compound  system  method  remark  vertical charge transition level above the VBM of amorphous ZrO2 (charge +2 → +1) [eV]  relaxation energy after the vertical transition from charge +2 to +1 [eV]  mass-weighted displacement ΔQ between charge states +2 and +1 [amu^½ Å]
aluminum on the zirconium site near the interface of a-ZrO2 on a-Al2O3  interface 1, depth 1.3 Å into a-ZrO2, 7 oxygen neighbors  hybrid DFT (HSE06)  one site in one model; involves a charge at which the stack's own anions bond to each other; not converged with the cell's size; this method missed its lab check; includes rebonding  2.89  1.79  13.7